{"compound": "aqueous conversion of [Zn(S2O3)(H2O)5] (octahedral, singlet, ligand bound by 1 S) to [Zn(S2O3)(H2O)3] (tetrahedral, singlet, ligand bound by 1 S)", "system": "balanced by liquid water; ligand, in any protonation state: thiosulfate", "method": "PBE0-D3(BJ)/SMD//B3LYP-D4 with no outer waters", "remark": "not checked against measurements", "standard Gibbs free energy change at 25 °C [kJ/mol]": -1.7}
{"compound": "wurtzite-structure Al0.75Sc0.25N with 6.25% cation-site occupancy by hafnium and 2.08% charge-compensating metal-site vacancies", "system": "(0001) film at +1% biaxial strain, one quasi-random Al32Sc12Hf3N48 cell", "method": "LDA", "remark": "not checked against measurements", "a-axis length [Å]": 3.291, "lattice constant c [Å]": 4.781}
{"compound": "Ti2Rh", "space_group": "I4/mmm", "method": "r²SCAN", "remark": "not checked against measurements", "squared Drude plasma frequency (ħω_p)² along a [eV²]": 18.8, "square of the intraband plasma energy along the c axis [eV²]": 10.5}
{"compound": "gas-phase dissociative ionization e⁻ + Si(OMe)2(OtBu) → Si(OMe)2⁺ + OtBu + 2 e⁻", "method": "PBE0-D3(BJ)//ωB97X-D3(BJ)", "remark": "not checked against measurements", "thermochemical threshold Eth(0 K) [eV]": 11.29}
{"compound": "an extra Li atom in hydrogenated amorphous carbon (a-C:H) with 36% H", "system": "charge 0, mean over cells' lowest sites", "method": "r2SCAN+rVV10 on r2SCAN geometries", "remark": "not checked against measurements; the glass is a bond-switching model; charge or spin leaves the guest in some cells", "solution energy relative to bulk Li [eV]": -0.22, "solution energy with a gas-phase Li atom as reference [eV]": -1.84}
{"compound": "cleavage of the Ge–Ge bond in the Ge cluster model GeH(GeH3)(OH)-GeH3 by aqueous OH⁻", "system": "3 further explicit waters, etchant at 1 mol/L, associative path", "method": "ωB97M-V/SMD//B3LYP-D4", "remark": "this method missed its lab check", "free energy of the pre-reaction complex with respect to the isolated reactants at 25 °C [kJ/mol]": 16.5, "relative Gibbs energy of TS1 (Ge-O bond forming and H transfer, 25 °C, separated reactants taken as zero) [kJ/mol]": 39.7, "ΔG of the first intermediate (adduct) vs. separated reactants at 25 °C [kJ/mol]": 33.1, "ΔG(TS2, Ge–Ge cleavage) vs. separated reactants at 25 °C [kJ/mol]": 68.6, "G(INT2) − G(separated reactants) at 25 °C (bond broken, new group on the center) [kJ/mol]": 53.4, "TS3 free energy referenced to the free reactants (H transfer, 25 °C) [kJ/mol]": 78.8}
{"compound": "adsorbate-free Si(001)-(2×1) strained biaxially by −3.0% in the surface plane", "system": "reaction Ga (adatom) + Si (top layer) → Ga (top layer) + Si (adatom) (incorporation of an adatom), 2.22 nm² cell", "method": "r2SCAN+rVV10", "remark": "not checked against measurements", "incorporation energy ΔE (exothermic negative) [eV]": 0.17}
{"compound": "Sb single atom + V_Se(top) in free-standing 1T-PtSe2 monolayer", "method": "rev-vdW-DF2 on r2SCAN+rVV10 geometries", "remark": "not checked against measurements; may not be converged", "penetration barrier from above, relative to the landing site [eV]": 3.02, "out-of-plane diffusion barrier across the sheet from the bottom side, from the landing site [eV]": 1.09}
{"compound": "amorphous Ta2O5 with 4.7 OH per 100 Å² of surface", "system": "reaction O-H* + HfCl4 → O-HfCl3* + HCl at a full inhibitor layer of bis(dimethylamino)dimethylsilane (bound by SiMe2(NMe2)2 + H* → SiC4H12N* + C2H7N; 3.1 per nm²), 1.27 nm² cell, gas at 10 Pa", "method": "transition-state theory on HSE06-D3(BJ)//r2SCAN+rVV10", "remark": "not checked against measurements; an unconfirmed saddle; one patch of a glass that a learned potential made; the separated products may be too high; the slab has a lower form; with estimated vibrations", "log10(net TOF / s⁻¹) at 150 °C, without competing reactions": -10.7, "log10(net TOF / s⁻¹) at 250 °C, without competing reactions": -9.0, "log10(net TOF / s⁻¹) at 350 °C, without competing reactions": -7.9}
{"compound": "SiI3N(C(CH3)(NCH3))(CH3) adsorbed on Si-terminated IrSi(011) (axes b < a < c)", "method": "rev-vdW-DF2", "remark": "this method missed its lab check on binding energies; a lower, chelated state may have been missed", "free energy of adsorption with harmonic vibrational contributions at 200 °C and 10 Pa [eV]": 0.17, "free energy of adsorption with harmonic vibrational contributions at 300 °C and 10 Pa [eV]": 0.51, "free energy of adsorption with harmonic vibrational contributions at 400 °C and 10 Pa [eV]": 0.84}
{"compound": "monoclinic HfO2", "space_group": "P2_1/c, #14", "system": "N in an interstitial position (N(i)), net spin 1 μB at charge 0 and 0 μB at charge -1", "method": "HISS + one-dimensional multiphonon theory with HSE06 coupling", "remark": "such values missed their lab check badly, and real capture can be far faster", "direct multiphonon electron capture cross-section at room temperature, charge state 0 [cm²]": 1.1e-19}
{"compound": "gas-phase reaction W(NtBu)2(NMe2)2 + SiH4 → W(NtBu)2H(NMe2) + SiH3(NMe2)", "method": "ωB97M-V//PBE0-D3(BJ)", "remark": "not checked against measurements", "298 K reaction enthalpy [kJ/mol]": 14.9, "reaction Gibbs free energy at 298 K and 1 bar [kJ/mol]": 5, "reaction Gibbs free energy at 500 K and 1 bar [kJ/mol]": -4, "reaction Gibbs free energy at 700 K and 1 bar [kJ/mol]": -13}
{"compound": "w-Al0.75Sc0.25N:(Hf,C) with Hf substituting 8.33% of cations and C substituting 8.33% of anions", "system": "stress-free, one quasi-random Al32Sc12Hf4C4N44 cell", "method": "GGA-PBEsol", "stiffened longitudinal acoustic velocity along c [km/s]": 7.83}
{"compound": "gas-phase ion-pair formation e⁻ + C5Me5H → C5Me5⁺ + H⁻ + e⁻", "system": "parent molecule: pentamethylcyclopentadiene", "method": "PBE0-D3(BJ)//ωB97X-D3(BJ)", "remark": "not checked against measurements", "thermochemical threshold Eth(0 K) [eV]": 9.24}
{"compound": "NiSi2", "space_group": "Fm-3m, #225", "system": "0.2 at.% excess Si", "method": "RPBE + dilute-defect thermodynamics", "remark": "the same calculation in r2SCAN missed its lab check on diffusion in compounds; which defect holds an off-stoichiometry is unsure", "apparent activation energy for diffusion by the Ni vacancy mechanism at 300 °C, including vacancy formation and migration [eV]": 1.94, "apparent activation energy for diffusion by the Si vacancy mechanism at 300 °C, including vacancy formation and migration [eV]": 2.24, "total effective activation energy Q for diffusion by the Ni antisite/vacancy defect pair at 300 °C, sum of formation and migration terms [eV]": 4.41, "effective diffusion activation energy at 300 °C, divacancy mechanism, including formation and migration terms [eV]": 2.33, "Ea = E_f + Em for diffusion by the Ni interstitial mechanism at 300 °C, effective value [eV]": 4.27, "Ea = E_f + Em for diffusion by the Si interstitial mechanism at 300 °C, effective value [eV]": 3.50}
{"compound": "(Y, Al) co-substituted perovskite SrTiO3 (4 Y on Sr sites and 4 Al on Ti sites per 8 formula units)", "system": "one quasi-random cell, stress-free", "method": "LDA", "remark": "not checked against measurements", "energy with respect to 0.5 SrTiO3 + 0.5 YAlO3 in their perovskite phases [meV per formula unit]": 192.1}
{"compound": "bixbyite In2O3", "space_group": "Ia-3, #206", "system": "In-site vacancy (VIn), on the In site with 6 O neighbours at a mean 2.19 Å, net spin 0 μB at charge -1 and 1 μB at charge -2, in a metastable form at charge -1", "method": "HSE", "remark": "one charge is never the lowest (negative U); a lower electronic state was found; such energies were too low in their lab check", "Eem for electron capture at q = -1 (vertical, if radiative) [eV]": 1.93}
{"compound": "reaction CH3NCH2* + O* → CH3NCH* + OH* on the Mo(321) surface", "method": "r2SCAN+rVV10//rev-vdW-DF2", "remark": "not checked against measurements", "reaction energy at infinite separation of the adsorbed species [eV]": 0.28}
{"compound": "Sc-doped wurtzite AlN with Sc on 25% of cation sites", "system": "(0001) film at +1% biaxial strain, one quasi-random Al36Sc12N48 cell", "method": "r²SCAN", "remark": "the same calculation in r2SCAN+rVV10 missed its lab check", "basal-plane high-frequency permittivity ε∞,11, 3 ∥ c": 4.79, "optical dielectric constant along the c-axis": 5.02}
{"compound": "vapor-phase Ir(CO)(NH3) splitting into neutral Ir(CO) and NH3 fragments", "method": "CCSD(T)//ωB97X-D3(BJ)", "remark": "not checked against measurements", "0 K bond dissociation energy [eV]": 1.78}
{"compound": "InGaZnO4 (amorphous)", "system": "O atom (bonded to 1 In, 2 Ga and 1 Zn at 1.86 to 2.17 Å), defect-free, quenched sample 8", "method": "r²SCAN", "remark": "such values missed their lab check; a learned potential made the glass", "¹⁷O QCC (C_Q) [MHz]": 2.71, "quadrupole asymmetry parameter η": 0.59}
{"compound": "RuO4 adsorbed on bare RuAl(110)", "system": "coverage 1.00 per nm², intact", "method": "r2SCAN+rVV10", "remark": "partly dissociated, with a bond stretched by over 18%; at best metastable, as a reacted form is lower in r2SCAN+rVV10", "E_def,surf [eV]": 0.74, "adsorbate preparation energy [eV]": 10.74, "interaction energy (E_int) of the distorted fragments, adsorbate and surface [eV]": -17.85, "non-local dispersion part of the adsorption energy [eV]": -0.58, "change in vibrational zero-point energy (ZPE) due to adsorption [eV]": -0.04, "harmonic wavenumber of the highest-frequency adsorbate mode [cm-1]": 514}
{"compound": "N in place of O at the 180° domain wall on (010) in polar orthorhombic (Pca21) ZrO2", "system": "with the tetragonal pattern reversed and the polar layers in register, which is locally Pbca, charge -1, defect at (0.25, 0.25, 0.25) of the non-polar parent's cell, 4-fold O site, one defect per 54 Å² of wall, wall moving with oxygen crossing the cation plane", "method": "LDA on r2SCAN+rVV10 geometries", "remark": "not checked against measurements", "domain-wall propagation barrier in the absence of the defect, at equal wall area [eV]": 0.690}
{"compound": "hydrogen interstitial in the subsurface region of Pt(111)", "system": "2.1 H atoms/nm², most stable site 2.15 to 4.3 Å deep", "method": "RPBE on rescaled rev-vdW-DF2 geometries", "remark": "the same calculation in rev-vdW-DF2 missed its lab check on pure metals", "absorption energy of H relative to ½ H2(g) (negative = exothermic) [eV]": 0.69, "energy relative to adsorbed H [eV]": 1.05}
{"compound": "In-Ga-Zn oxide (amorphous, 1:4:1 metal atomic ratio)", "system": "O atom (of a hydroxyl; neighbours Ga at 1.86 Å (which has 4 O), Ga at 1.96 Å (5 O); H at 0.989 Å; 0.99 Å from the defect) at interstitial H (charge -1; as a hydroxyl; nearest metals Ga at 2.4 Å, Ga at 2.4 Å, Ga at 2.4 Å, Ga at 2.5 Å and Ga at 2.8 Å)", "method": "r2SCAN ΔSCF", "remark": "a learned potential made the glass; it may ionize in a larger cell; metals trap two of the electrons, and in HSE06 such forms are almost never as stable as charge +1; without the cell's charged background, about 0.2 eV higher per unit of positive charge", "ΔEB(O 1s) with respect to the pristine-film O average [eV]": 1.34}
{"compound": "OsSi", "space_group": "Pm-3m, #221", "system": "Si interstitial (Si(i))", "method": "r²SCAN", "remark": "a host atom left its site as it relaxed", "defect relaxation volume (216-site supercell) [Å³]": 25.5, "shortest defect–Si distance [Å]": 2.14}
{"compound": "4H-SiC", "space_group": "P63mc", "system": "As on Si's site next to interstitial O, 4H polytype, charge 0, spin 1/2, on the quasi-cubic site of Si, about C1 symmetry", "method": "r2SCAN on HSE06 geometries", "remark": "this charge is never the stable one; probably depends on the cell's size", "spin population summed over all As atoms [electrons]": 0.01, "spin population summed over all C atoms [electrons]": 0.30, "spin population summed over all O atoms [electrons]": 0.01, "spin population summed over all Si atoms [electrons]": 0.68}
{"compound": "aqueous [Co(C3H3N2)(H2O)5]²⁺", "system": "octahedral, quintet, ligand bound by 1 ring N; ligand, in any protonation state: imidazole", "method": "B3LYP-D4/C-PCM with 12 explicit outer waters", "remark": "a ligand is largely a radical, so the oxidation state is only formal", "average Co–N bond distance to the ligand ring [Å]": 2.113, "mean Co–O(water) bond distance [Å]": 2.144, "count of donated hydrogen bonds to outer-sphere water": 9, "number of HOH···solute hydrogen bonds from the outer waters": 3}
{"compound": "isolated neutral Si–Fe atom pair", "system": "lowest electronic state found, relative to the separate atoms", "method": "scalar-relativistic r2SCAN", "remark": "not checked against measurements", "interatomic potential energy U(r) at r = 0.5 Å [eV]": 736.8, "interatomic potential energy U(r) at r = 0.6 Å [eV]": 427.3, "interatomic potential energy U(r) at r = 0.7 Å [eV]": 260.2, "interatomic potential energy U(r) at r = 0.8 Å [eV]": 155.5, "interatomic potential energy U(r) at r = 0.9 Å [eV]": 91.87, "interatomic potential energy U(r) at r = 1 Å [eV]": 54.85}
{"compound": "interstitial O in a stack of amorphous HfO2 sandwiched between TaN(001) electrodes", "system": "1.9 Å from the electrode's outer plane at interface 2, 8.0×10¹³ per cm²", "method": "HSE", "remark": "one site in one model", "Bader charge transfer from defect to electrode, in electrons gained by the electrode": -1.13, "Bader charge on O [e]": -1.35}
{"compound": "gaseous BiBr3⁻", "system": "doublet, anion of: bismuth tribromide", "method": "ωB97X-D3(BJ)", "vibrational zero-point energy [eV]": 0.037}
{"compound": "clean Si(001)-2×1, calculated in a cell of four dimers", "system": "reaction Si2H6(g) → Si2H5* + H* (dissociative adsorption) at the two atoms of one dimer (bare Si and bare Si), 1.18 nm² cell", "method": "RPBE//r2SCAN+rVV10", "remark": "not checked against measurements", "E_ads before reaction (negative = bound) [eV]": 0.08, "overall reaction energy, from the separated reactants to the product [eV]": -1.60}